Relaxed structures from a DFT study of Ca on Ga's site next to N on O's site in Ga2O3 (C2/m); at a 6-fold site of Ga and a 3-fold site of O

They can include metastable forms, forms that only their symmetry keeps from distorting, and reference structures, such as a clean host or a free molecule. Many lattices were held, and may come from another functional. Learned potentials proposed many of the starting structures, and made any amorphous part.

A supercell with the defect (1 Ca, 31 Ga, 1 N and 47 O atoms, charge +3, net moment 1 μB), relaxed in r2SCAN:
80
Lattice="-7.5171 -1.5199 5.6388 -6.1283 7.5996 -0.0022 -4.7395 -7.5996 -5.6432" pbc="T T T"
O -8.853 -3.139 -5.246
Ga -6.9 -6.092 -4.565
Ga -6.92 -3.009 -4.567
O -5.011 -6.068 -4.326
O -11.173 -1.52 -4.274
Ga -4.003 -4.569 -3.986
Ga -10.202 -3.044 -3.966
Ga -10.141 0 -4.04
O -7.253 -7.591 -3.466
O -7.312 -4.567 -3.461
O -7.326 -1.52 -3.429
O -9.651 -0.009 -2.256
O -9.616 -6.038 -2.181
O -9.669 -3.047 -2.227
O -3.547 -1.512 -2.195
O -9.596 3.017 -2.245
Ga -6.866 -4.56 -1.704
Ga -6.781 -1.532 -1.699
Ga -12.987 0.021 -1.681
Ga -6.823 1.533 -1.664
Ga -12.883 -3.015 -1.627
O -11.902 -4.559 -1.409
O -11.939 -1.469 -1.362
O -5.785 0.021 -1.383
O -11.956 1.542 -1.372
O -5.799 3.083 -1.437
O -5.825 -3.068 -1.299
Ga -10.025 1.498 -1.159
Ga -3.897 -3.077 -1.131
Ga -10.035 -1.531 -1.132
Ga -10.016 -7.591 -1.042
Ga -10.003 -4.536 -1.041
Ga -3.984 -0.201 -0.86
Ga -4.092 2.93 -0.665
O -8.13 -1.558 -0.402
O -2.137 0.117 -0.419
O -8.127 -4.517 -0.326
O -14.132 -3.077 -0.273
O -14.247 0.017 -0.316
O -8.129 1.522 -0.287
O -8.179 4.572 -0.346
O -10.163 3.026 0.234
O -10.237 -6.067 0.309
O -10.232 -3.01 0.319
O -16.319 -1.43 0.344
O -10.191 0.057 0.293
O -4.101 -1.609 0.398
O -4.172 1.402 0.38
Ga -8.312 -0.112 0.863
Ga -14.485 -1.529 1.032
Ga -14.546 1.497 1.045
Ga -8.303 3.132 0.96
Ga -8.381 -3.055 1.059
Ga -8.332 6.055 1.115
Ga -11.678 3.02 1.187
O -12.649 1.532 1.347
O -12.528 -4.575 1.421
Ga -11.645 0.015 1.404
O -6.5 0.016 1.377
O -6.456 3.009 1.384
O -12.55 -1.513 1.5
O -6.407 -3.062 1.61
Ga -11.531 -3.044 1.652
Ga -5.439 -1.469 1.686
Ga -5.48 1.494 1.765
O -8.783 -1.47 2.127
O -8.792 -4.574 2.173
O -14.829 -0.006 2.227
O -8.727 4.523 2.249
O -9.001 1.706 2.439
N -10.32 1.881 2.683
O -10.845 0.701 3.141
O -10.874 6.338 3.316
Ga -8.325 -1.484 3.911
Ga -14.427 3.063 3.927
O -7.213 -0.017 4.168
O -13.555 4.596 4.229
Ga -8.118 1.523 4.264
Ca -11.412 4.521 4.366
O -9.624 1.532 5.312

A supercell with the defect (1 Ca, 31 Ga, 1 N and 47 O atoms, charge +3, net moment 1 μB), relaxed in HSE06:
80
Lattice="-7.5171 -1.5199 5.6388 -6.1283 7.5996 -0.0022 -4.7395 -7.5996 -5.6432" pbc="T T T"
O -8.861 -3.149 -5.224
Ga -6.898 -6.091 -4.557
Ga -6.91 -3.01 -4.557
O -5.011 -6.065 -4.331
O -11.168 -1.521 -4.295
Ga -4.006 -4.569 -3.994
Ga -10.222 -3.05 -3.963
Ga -10.154 0.004 -4.036
O -7.235 -7.594 -3.465
O -7.287 -4.567 -3.452
O -7.297 -1.517 -3.429
O -9.678 -0.014 -2.257
O -9.616 3.008 -2.253
O -9.652 -6.039 -2.185
O -9.707 -3.05 -2.228
O -3.566 -1.519 -2.194
Ga -6.854 -4.561 -1.695
Ga -6.768 -1.532 -1.701
Ga -12.983 0.017 -1.68
Ga -6.809 1.533 -1.66
Ga -12.887 -3.022 -1.622
O -11.917 -4.564 -1.393
O -11.949 -1.476 -1.365
O -5.779 0.02 -1.381
O -11.958 1.536 -1.383
O -5.797 3.085 -1.427
O -5.822 -3.066 -1.31
Ga -10.031 1.493 -1.165
Ga -3.899 -3.088 -1.143
Ga -10.044 -1.536 -1.136
Ga -10.024 -7.585 -1.045
Ga -10.012 -4.539 -1.043
Ga -3.984 -0.214 -0.849
Ga -4.099 2.93 -0.64
O -8.13 -1.561 -0.427
O -2.15 0.134 -0.438
O -8.181 4.566 -0.36
O -8.135 -4.516 -0.343
O -14.136 -3.079 -0.274
O -14.25 0.015 -0.328
O -8.125 1.513 -0.296
O -10.161 3.026 0.23
O -10.23 -6.068 0.317
O -10.228 -3.012 0.328
O -10.185 0.056 0.296
O -4.094 -1.604 0.413
O -16.318 -1.406 0.373
O -4.179 1.406 0.393
Ga -8.298 -0.134 0.834
Ga -8.304 3.136 0.947
Ga -14.476 -1.523 1.039
Ga -14.536 1.493 1.041
Ga -8.375 -3.069 1.056
Ga -8.33 6.051 1.125
Ga -11.646 3.01 1.224
O -12.635 1.532 1.313
O -12.516 -4.573 1.416
Ga -11.642 0.02 1.393
O -6.495 0.004 1.369
O -6.465 3.002 1.384
O -12.532 -1.507 1.491
O -6.391 -3.073 1.583
Ga -11.532 -3.042 1.652
Ga -5.441 -1.48 1.691
Ga -5.497 1.487 1.762
O -8.755 -1.476 2.112
O -8.765 -4.583 2.17
O -14.793 -0.002 2.232
O -8.697 4.525 2.246
O -9.029 1.739 2.46
N -10.334 1.889 2.674
O -10.857 0.734 3.134
O -10.908 6.331 3.324
Ga -8.334 -1.478 3.9
Ga -14.425 3.062 3.923
O -7.234 -0.01 4.172
O -13.574 4.601 4.205
Ga -8.133 1.525 4.269
Ca -11.44 4.549 4.434
O -9.632 1.538 5.317

A supercell with the defect (1 Ca, 31 Ga, 1 N and 47 O atoms, charge +3, net moment 1 μB), relaxed in PBEsol:
80
Lattice="-7.5171 -1.5199 5.6388 -6.1283 7.5996 -0.0022 -4.7395 -7.5996 -5.6432" pbc="T T T"
O -8.858 -3.134 -5.241
Ga -6.901 -6.087 -4.555
Ga -6.918 -3.01 -4.559
O -5.009 -6.066 -4.332
O -11.172 -1.517 -4.272
Ga -4.002 -4.568 -3.987
Ga -10.21 -3.045 -3.963
Ga -10.142 0.003 -4.037
O -7.262 -7.59 -3.467
O -7.312 -4.564 -3.451
O -7.335 -1.518 -3.432
O -9.644 -0.01 -2.255
O -9.614 -6.041 -2.183
O -9.668 -3.048 -2.228
O -3.538 -1.511 -2.196
O -9.584 3.015 -2.248
Ga -6.853 -4.56 -1.693
Ga -6.776 -1.529 -1.706
Ga -12.989 0.019 -1.684
Ga -6.823 1.535 -1.669
Ga -12.888 -3.017 -1.628
O -11.907 -4.562 -1.416
O -11.945 -1.472 -1.357
O -5.786 0.024 -1.386
O -11.954 1.535 -1.381
O -5.806 3.087 -1.442
O -5.823 -3.061 -1.304
Ga -10.027 1.498 -1.163
Ga -3.9 -3.079 -1.138
Ga -10.038 -1.533 -1.136
Ga -10.02 -7.592 -1.047
Ga -10.004 -4.538 -1.047
Ga -3.988 -0.203 -0.858
Ga -4.109 2.933 -0.653
O -8.125 -1.565 -0.409
O -2.142 0.123 -0.42
O -8.13 -4.52 -0.33
O -14.137 -3.078 -0.272
O -14.249 0.013 -0.319
O -8.125 1.518 -0.285
O -8.179 4.576 -0.348
O -10.16 3.026 0.224
O -10.238 -6.069 0.305
O -10.229 -3.01 0.316
O -16.323 -1.43 0.344
O -10.187 0.056 0.293
O -4.101 -1.611 0.398
O -4.177 1.402 0.385
Ga -8.302 -0.123 0.854
Ga -14.485 -1.529 1.032
Ga -14.543 1.498 1.043
Ga -8.301 3.137 0.955
Ga -8.369 -3.064 1.057
Ga -8.33 6.058 1.115
Ga -11.633 3 1.249
O -12.647 1.529 1.335
O -12.522 -4.573 1.419
Ga -11.651 0.011 1.388
O -6.493 0.004 1.375
O -6.456 3.007 1.38
O -12.55 -1.515 1.509
O -6.391 -3.081 1.625
Ga -11.526 -3.043 1.651
Ga -5.434 -1.481 1.692
Ga -5.49 1.489 1.768
O -8.781 -1.476 2.12
O -8.799 -4.575 2.171
O -14.835 -0.006 2.224
O -8.729 4.529 2.245
O -9.018 1.735 2.446
N -10.332 1.899 2.683
O -10.853 0.727 3.14
O -10.867 6.33 3.322
Ga -8.332 -1.485 3.906
Ga -14.429 3.07 3.922
O -7.22 -0.016 4.157
O -13.558 4.601 4.233
Ga -8.122 1.522 4.278
Ca -11.421 4.528 4.385
O -9.632 1.534 5.319

A supercell with the defect (1 Ca, 31 Ga, 1 N and 47 O atoms, charge +3, net moment 1 μB), relaxed in RPBE:
80
Lattice="-7.5171 -1.5199 5.6388 -6.1283 7.5996 -0.0022 -4.7395 -7.5996 -5.6432" pbc="T T T"
Ga -6.876 -6.112 -4.609
Ga -6.922 -2.997 -4.629
O -4.994 -6.065 -4.298
O -11.163 -1.521 -4.224
Ga -10.098 -0.004 -4.056
Ga -10.145 -3.032 -3.982
O -7.42 -4.571 -3.561
O -7.268 -7.577 -3.458
O -7.342 -1.554 -3.413
O -9.602 0.01 -2.259
O -9.541 3.017 -2.25
O -9.501 -6.026 -2.166
O -9.567 -3.051 -2.227
O -3.533 -1.518 -2.201
Ga -6.991 -4.583 -1.84
Ga -6.801 -1.564 -1.67
Ga -12.981 0.023 -1.676
Ga -12.847 -3.012 -1.631
Ga -6.846 1.504 -1.646
O -5.81 3.049 -1.45
O -11.867 -4.562 -1.424
O -11.913 -1.461 -1.363
O -5.801 -0.012 -1.372
O -11.99 1.598 -1.346
O -5.86 -3.157 -1.228
Ga -3.847 -3.089 -1.132
Ga -10.005 -1.513 -1.137
Ga -10.012 1.513 -1.148
Ga -9.97 -7.631 -1.039
Ga -9.983 -4.533 -1.023
Ga -3.977 -0.202 -0.879
Ga -4.093 2.916 -0.699
O -2.106 0.076 -0.404
O -8.033 -4.496 -0.272
O -14.125 -3.071 -0.3
O -8.128 -1.532 -0.347
O -14.213 0.019 -0.284
O -8.133 1.539 -0.256
O -8.149 4.574 -0.317
O -10.216 -6.059 0.307
O -10.238 -3.012 0.316
O -16.301 -1.496 0.299
O -10.22 0.064 0.285
O -10.21 3.024 0.255
O -4.108 4.496 0.305
O -4.113 -1.622 0.384
O -4.169 1.385 0.358
Ga -12.002 3.158 0.63
Ga -8.346 -0.063 0.941
Ga -14.489 -1.547 1.035
Ga -8.322 3.126 1.006
Ga -8.42 -2.998 1.143
Ga -14.544 1.49 1.12
Ga -8.328 6.051 1.133
Ga -11.669 0.102 1.416
O -6.508 0.054 1.422
O -12.649 1.639 1.436
O -6.433 3.03 1.403
O -12.541 -4.565 1.46
O -12.553 -1.462 1.532
O -6.454 -3.024 1.644
Ga -11.505 -6.073 1.655
Ga -11.55 -3.009 1.65
Ga -5.452 -1.448 1.674
Ga -5.446 1.518 1.79
O -8.864 -4.55 2.212
O -8.866 -1.434 2.196
O -14.892 -0.03 2.248
O -8.781 4.518 2.278
O -8.941 1.632 2.418
N -10.266 1.875 2.77
O -10.809 0.659 3.162
O -10.813 6.328 3.293
Ga -8.267 -1.513 3.945
Ga -14.386 3.064 3.946
Ca -11.305 4.38 4.104
O -7.159 -0.035 4.183
Ga -8.072 1.506 4.244
O -13.467 4.579 4.269
O -9.577 1.517 5.297
